Computed values

D019 WIr3, under +4.5% shear between [11-20] and [1-100] / LDA / DOS near E_F (about ±0.2 eV) 0.556 states/eV per atom
C54 TiSi2 (Fddd), +2.25% shear strain between [100] and [001] / LDA / DOS near E_F (about ±0.2 eV) 0.377 states/eV per atom
MgGa2 (I4/mmm) / LDA / DOS near E_F (about ±0.2 eV) 0.370 states/eV per atom
tetragonal HfTiAg (#107) / PBEsol / DOS near E_F (about ±0.2 eV) 0.514 states/eV per atom / Fermi-surface average of v_F 3.958 10⁵ m/s
orthorhombic LaPtPd2Ga2 (#65) / LAK / DOS near E_F (about ±0.2 eV) 0.459 states/eV per atom
tetragonal Ir2RhCo4Ni (#123) / r2SCAN+SOC / DOS near E_F (about ±0.2 eV) 0.985 states/eV per atom / largest single-site spin moment (m_max) 2.015 Bohr magnetons / largest absolute orbital contribution to an atom's magnetic moment 0.112 Bohr magnetons
orthorhombic NbPd2 (#71), P = 3 GPa / PBEsol / DOS near E_F (about ±0.2 eV) 0.602 states/eV per atom / Fermi-surface average of v_F 5.662 10⁵ m/s
cubic VCo (#221), +1.5% uniaxial strain parallel to [111] / v2-sregTM / DOS near E_F (about ±0.2 eV) 0.669 states/eV per atom / Fermi-surface average of v_F 3.002 10⁵ m/s / spin polarization ratio near the Fermi energy 65.10 % / largest single-site spin moment (m_max) 1.336 Bohr magnetons
orthorhombic CrTe2 (#58) / v2-sregTM (remark: not the ground state) / DOS near E_F (about ±0.2 eV) 0.481 states/eV per atom / largest single-site spin moment (m_max) 2.459 Bohr magnetons
C11b Ti2Pd, under +0.75% shear between [100] and [001] / r2SCAN / DOS near E_F (about ±0.2 eV) 0.590 states/eV per atom / Fermi-surface average of v_F 4.500 10⁵ m/s / E(ε) − E(0) 0.264 meV atom⁻¹ / τ 0.669 GPa
tetragonal V7Cu (#139) / LDA (VWN) / DOS near E_F (about ±0.2 eV) 1.218 states/eV per atom
tetragonal S (#136), P = 4 GPa / TPSS (remark: doubtful) / DOS near E_F (about ±0.2 eV) 0.517 states/eV per atom / Fermi-surface average of v_F 5.776 10⁵ m/s
rhombohedral Mo4C3 (#166) / vdW-DF-cx / DOS near E_F (about ±0.2 eV) 0.519 states/eV per atom
orthorhombic Ni3Al (#65) / HSE03 / DOS near E_F (about ±0.2 eV) 0.484 states/eV per atom
tetragonal VMo8 (#139) / HSE03 / DOS near E_F (about ±0.2 eV) 0.442 states/eV per atom
trigonal Ti2Ni4ZnAl (#164) / PBEsol / DOS near E_F (about ±0.2 eV) 0.800 states/eV per atom
tetragonal Ta7Ni (#139) / PBEsol / DOS near E_F (about ±0.2 eV) 0.726 states/eV per atom
hexagonal Y3RhPd2Ga3 (#189), same cell size and shape as Sc3RhPd2Ga3 / LDA / DOS near E_F (about ±0.2 eV) 0.607 states/eV per atom
rhombohedral YHfN2 (#166) / HSE06 / DOS near E_F (about ±0.2 eV) 0.178 states/eV per atom / Fermi-surface average of v_F 10.54 10⁵ m/s
A15 Nb3Si, -1.5% (001) biaxial strain / r2SCAN / DOS near E_F (about ±0.2 eV) 1.092 states/eV per atom / mean in-plane normal stress in the tension-positive convention -4.878 GPa
rhombohedral Sc4As3 (#166), P = 4 GPa / optPBE-vdW / DOS near E_F (about ±0.2 eV) 0.487 states/eV per atom
monoclinic La2Ir5PtCd (#8), P = 20 GPa / PBEsol / DOS near E_F (about ±0.2 eV) 0.885 states/eV per atom
orthorhombic Sc2SbTe (#59), same cell size and shape as Sc2SbSe / OFR2 / DOS near E_F (about ±0.2 eV) 0.446 states/eV per atom
tetragonal CdHgZnTe3 (#107), P = 1 GPa / PBEsol / DOS near E_F (about ±0.2 eV) 0.457 states/eV per atom
monoclinic MnCo2Pt5Ni2 (#10) / PBEsol+SOC / DOS near E_F (about ±0.2 eV) 1.123 states/eV per atom / largest single-site spin moment (m_max) 3.412 Bohr magnetons / largest absolute orbital contribution to an atom's magnetic moment 0.081 Bohr magnetons
orthorhombic Mg2Cd3InCu2 (#21), same cell size and shape as Mg2Cd3AgCu2 / MS-B86bl (remark: doubtful) / DOS near E_F (about ±0.2 eV) 0.366 states/eV per atom
Cd2HgSe3 (I4/mmm) / PBEsol / DOS near E_F (about ±0.2 eV) 0.360 states/eV per atom
tetragonal CaVMnP2 (#119) / rVV10 (remark: doubtful: it relaxed to a cell whose proportions differ from the given one's by over 8%) / DOS near E_F (about ±0.2 eV) 0.615 states/eV per atom / spin polarization ratio near the Fermi energy -26.97 % / Hill shear modulus 25.38 GPa / Young's modulus (Voigt–Reuss–Hill average) 67.69 GPa / elastic constant C11 102.5 GPa / elastic constant C12 67.36 GPa
tetragonal Pt2Cu3Al5 (#123) / r2SCAN / DOS near E_F (about ±0.2 eV) 0.247 states/eV per atom
orthorhombic Pt5Al (#65) / r2SCAN (remark: doubtful: the average over energy may be far from the value at the Fermi level itself, and can even change the other way) / DOS near E_F (about ±0.2 eV) 0.774 states/eV per atom
Ir4CuZnGa2 (P4/mmm) / r2SCAN / DOS near E_F (about ±0.2 eV) 0.552 states/eV per atom
rhombohedral Ti3Mo2 (#166) / LDA / DOS near E_F (about ±0.2 eV) 1.297 states/eV per atom